Calculated properties

Formula  Symmetry  Method  Mean Rh-site bond distance (CN = 12) [angstrom]
Rh₂AgCu₃  Pm  DFT-PBEsol  2.654